Simulation summary

[HSEsol] W2MoCrN4 (space group P-6m2), C_i (q = 0) defect, calculated in a cell of 32 atoms (remark: doubtful: the cells may be in different spin or electronic states, so their differences needn't come from the stated change): N(E) within ~0.4 eV of E_F = 0.340 states/eV per atom
[PBEsol] TaV2Si6 (space group C222) (remark: without LO-TO splitting): top zone-centre optical mode = 440 cm⁻¹